C10H8CoN2O6V2 (P-1) by r2SCAN+rVV10 shifted to the HSE06 gap → onset of direct absorption at 1 per μm 3.22 eV, calculated onset above band gap 0.02 eV, onset of direct absorption at 10 per μm 3.87 eV, direct absorption at 589 nm 0.00 per μm, efficiency of an ideal solar cell 0.5 μm thick by direct absorption 2.7 %
ScNbCoRu intermetallic (F4̄3m, no. 216) by r²SCAN → mean Bader basin volume (Sc) 9.7 Å³, mean Bader basin volume (Nb) 15.0 Å³, mean Bader basin volume (Co) 15.8 Å³, mean Bader basin volume (Ru) 21.7 Å³